Computed values

1. InGaZnO4 (amorphous), Ga atom (bonded to 4 O; 3.34 Å from the defect) at an O vacancy holding one H (charge +1; as H on metal; the missing O was bonded to 1 In, 1 Ga and 2 Zn; nearest metals Ga at 1.9 Å, Zn at 2.3 Å, Zn at 2.4 Å, In at 2.5 Å and Zn at 3.2 Å): r2SCAN (remark: such values missed their lab check; a learned potential made the glass) C_Q(⁷¹Ga) 6.8 MHz, ηQ 0.60